Within B2GP-PLYP-D3(BJ)//ωB97X-D3(BJ), gas-phase CO⁺ formation via e⁻ + RhCl(CO)₂ → RhCl(CO) + CO⁺ + 2e⁻ (remark: not checked against measurements; a ground state's spin is unsure) is found to have a thermodynamic threshold energy at 0 K of 16.13 eV.
Within CCSD(T)//ωB97X-D3(BJ), gas-phase SiH₃⁺ formation via e⁻ + B(SiH₃)₂ → B(SiH₃) + SiH₃⁺ + 2e⁻ (remark: not checked against measurements; a structure keeps a stray imaginary mode) is found to have a thermodynamic threshold energy at 0 K of 11.25 eV.
the gas-phase dissociative electron attachment e⁻ + SnH3(NHMe) → SnH2(NHMe) + H⁻ was studied in ωB97M-V//ωB97X-D3(BJ) (remark: not checked against measurements), where its thermodynamic threshold energy at 0 K equals 2.28 eV.
Within B2GP-PLYP-D3(BJ)//ωB97X-D3(BJ), the gas-phase dissociative electron attachment e⁻ + Rh(acac)3 → Rh(acac)2 + acac⁻ (acac: acetylacetonato) (remark: not checked against measurements) is found to have a thermodynamic threshold energy at 0 K of 0.32 eV.
the gas-phase electron-impact dissociative ionization e + Zr(O)H → ZrO⁺ + H + 2e was studied in CCSD(T)//ωB97X-D3(BJ) (remark: not checked against measurements; some of this molecule's thresholds have a large triples correction), where its thermodynamic threshold energy at 0 K equals 9.57 eV.
Within PBE0-D3(BJ)//ωB97X-D3(BJ), the ionizing collision of an electron with a free RuO₂F₂ molecule producing RuOF₂ + O⁺ + 2e (remark: not checked against measurements) is found to have a thermodynamic threshold energy at 0 K of 17.32 eV.
Within B2GP-PLYP-D3(BJ)//ωB97X-D3(BJ), the electron-impact fragmentation of NbOBr gas into the cation NbO⁺ and the atomic anion Br⁻ (remark: not checked against measurements) is found to have a thermodynamic threshold energy at 0 K of 7.80 eV.
Within CCSD(T)//ωB97X-D3(BJ), the gas-phase electron-impact dissociative ionization e + SeOBr → SeBr⁺ + O + 2e (remark: not checked against measurements) is found to have a thermodynamic threshold energy at 0 K of 12.94 eV.
the gas-phase dissociative electron attachment e⁻ + SiF(NHMe) → SiF + NHMe⁻ was studied in CCSD(T)//ωB97X-D3(BJ) (remark: not checked against measurements), where its thermodynamic threshold energy at 0 K equals 3.99 eV.
Within CCSD(T)//ωB97X-D3(BJ), the gas-phase dissociative ionization e⁻ + AlMe2(NMe2) → AlMe(NMe2) + CH3⁺ + 2 e⁻ (remark: not checked against measurements) is found to have a thermodynamic threshold energy at 0 K of 13.37 eV.
the gas-phase dissociative electron attachment e⁻ + SnH2Et → SnH2⁻ + C2H5 was studied in PBE0-D3(BJ)//ωB97X-D3(BJ) (remark: not checked against measurements), where its thermodynamic threshold energy at 0 K equals 0.33 eV.
Within PBE0-D3(BJ)//ωB97X-D3(BJ), the gas-phase dissociative electron attachment e⁻ + MoF3(NH2) → MoF3 + NH2⁻ (remark: not checked against measurements) is found to have a thermodynamic threshold energy at 0 K of 2.32 eV.
the gas-phase dissociative ionization e⁻ + PH(iPr) → PH + iPr⁺ + 2 e⁻ was studied in B2GP-PLYP-D3(BJ)//ωB97X-D3(BJ) (remark: not checked against measurements), where its thermodynamic threshold energy at 0 K equals 9.93 eV.
the gas-phase DEA reaction e⁻ + RuCl → Ru⁻ + Cl was studied in PBE0-D3(BJ)//ωB97X-D3(BJ) (remark: not checked against measurements; includes a large, rough spin-orbit shift; an atom's spin-orbit lowering may be too small), where its thermodynamic threshold energy at 0 K equals 2.92 eV.
Within CCSD(T)//ωB97X-D3(BJ), the gas-phase dissociative ionization e⁻ + ReI2 → ReI⁺ + I + 2 e⁻ (remark: not checked against measurements) is found to have a thermodynamic threshold energy at 0 K of 10.80 eV.
Within B2GP-PLYP-D3(BJ)//ωB97X-D3(BJ), the gas-phase electron-impact dissociative ionization e + TaF₅(OH₂) → TaF₅⁺ + H₂O + 2e (remark: not checked against measurements) is found to have a thermodynamic threshold energy at 0 K of 14.30 eV.
the gas-phase dissociative ionization e⁻ + GeOI → GeI + O⁺ + 2 e⁻ was studied in B2GP-PLYP-D3(BJ)//ωB97X-D3(BJ) (remark: not checked against measurements), where its thermodynamic threshold energy at 0 K equals 17.71 eV.
Within CCSD(T)//ωB97X-D3(BJ), the gas-phase dissociative ionization e⁻ + InCl2(PH3) → InCl2⁺ + PH3 + 2 e⁻ (remark: not checked against measurements) is found to have a thermodynamic threshold energy at 0 K of 8.55 eV.
the gas-phase dissociative electron attachment e⁻ + MeSO3H → CH2SO2OH + H⁻ (parent molecule: methanesulfonic acid) was studied in PBE0-D3(BJ)//ωB97X-D3(BJ) (remark: not checked against measurements), where its thermodynamic threshold energy at 0 K equals 3.72 eV.
the gas-phase dissociative electron attachment e⁻ + CF3C≡CF → CF3 + C2F⁻ (parent molecule: tetrafluoropropyne) was studied in ωB97M-V//ωB97X-D3(BJ) (remark: not checked against measurements), where its thermodynamic threshold energy at 0 K equals 2.23 eV.
the gas-phase dissociative electron attachment e⁻ + SnH3Me → SnH2Me + H⁻ was studied in CCSD(T)//ωB97X-D3(BJ) (remark: not checked against measurements), where its thermodynamic threshold energy at 0 K equals 2.52 eV.
Within ωB97M-V//ωB97X-D3(BJ), the gas-phase dissociative electron attachment e⁻ + BO2 → BO⁻ + O (remark: not checked against measurements) is found to have a thermodynamic threshold energy at 0 K of 3.01 eV.
Within ωB97M-V//ωB97X-D3(BJ), the electron-impact fragmentation of GaHBr gas into the cation GaBr⁺ and the atomic anion H⁻ (remark: not checked against measurements) is found to have a thermodynamic threshold energy at 0 K of 9.78 eV.
HfClBr₂⁻ formation by electron attachment to gas-phase HfCl₂Br₂ with loss of a neutral chlorine atom was studied in PBE0-D3(BJ)//ωB97X-D3(BJ) (remark: not checked against measurements), where its thermodynamic threshold energy at 0 K equals 3.96 eV.